Simulation summary

Crystal; Space group; Case; Theory; Remark; Result
aluminum nitride; -; O_N–Sc_Al pair, in its lowest form at each charge; DFT (r2SCAN); not checked against measurements; "transition level above valence band (0/-1) 4.68 eV; pressure coefficient of the transition level's height above the valence band (0/-1) 30 meV/GPa; pressure coefficient of the transition level's depth below the conduction band (0/-1) 12 meV/GPa"
gaseous Fe(OAc)3⁺; -; triplet, cation of: tris(acetato)iron; ωB97X-D3(BJ); -; zero-point energy 4.274 eV
hydroxylated m-ZrO2(001) (7.5 bridging OH nm⁻²); -; "reaction O-Zr(NMe2)3* + H2O → O-Zr(NMe2)2(OH)* + HNMe2 (co-reactant's ligand exchange; following O-H* + Zr(NMe2)4 → O-Zr(NMe2)3* + HNMe2; the grafted Zr is bonded to two O and one OH of the surface), 1.07 nm² cell"; r2SCAN+rVV10; -; "H-N distance at the transition state (a bond that the reaction forms) 1.56 Å; Zr-O distance at the transition state (a bond that the reaction forms) 2.32 Å; O-H distance at the transition state (a bond that the reaction breaks) 1.07 Å; Zr-N distance at the transition state (a bond that the reaction breaks) 2.23 Å"
cadmium(II) sulfide; P6_3mc, No. 186; wurtzite structure, in tension along [0001], other stresses relaxed; DFT (r2SCAN); -; "transverse strain (perpendicular to the load and to [2-1-10], at 1% tensile strain) -0.3 %; transverse strain (perpendicular to the load and to [2-1-10], at 2.5% tensile strain) -0.8 %; transverse strain (perpendicular to the load and to [2-1-10], at 5% tensile strain) -1.5 %; transverse strain (perpendicular to the load and to [2-1-10], at 7.5% tensile strain) -2.2 %; transverse strain (perpendicular to the load and to [2-1-10], at 10% tensile strain) -2.9 %; transverse strain (perpendicular to the load and to [2-1-10], at 12.5% tensile strain) -3.4 %"